Lu4SiSe3 (I4/mmm) / r²SCAN / density: 8.87 g/cm³ / energy above competing phases: -36 meV/atom / cohesive energy: 5.34 eV/atom / states at Fermi level: 0.30 per eV per atom
tetragonal Au3 Sb4 Sc2 Y1 (I-42d, tetragonal) / r²SCAN+rVV10 / density: 9.18 g/cm³ / energy above competing phases: 38 meV/atom / cohesive energy: 4.30 eV/atom
tetragonal Al1 Cs1 Te2 (I4/mcm, tetragonal) / r²SCAN+rVV10 / density: 4.72 g/cm³ / cohesive energy: 3.36 eV/atom
HfBeGe (P63/mmc) / r²SCAN+rVV10 / density: 9.93 g/cm³ / energy above competing phases: 7 meV/atom / cohesive energy: 5.48 eV/atom / states at Fermi level: 0.11 per eV per atom